1. antiperovskite ZnCo3N: MACE-MPA-0 (machine-learned potential) ω_max(Γ) of the simulation cell 500.5 1/cm
2. Cs2CdZn2O4 [C2/m, no. 12]: HSE06 ω_max(Γ) of the simulation cell 471.8 1/cm